Computed values

Formula	Space group	System	Functional	Calculated electronic band gap [eV]	observed
InGa3O6	Cm	+2.4% uniaxial strain along [001]	DFT-PBEsol	1.45	(In0.25Ga0.75)2O3 (alloy): band gap 4.55 eV (film)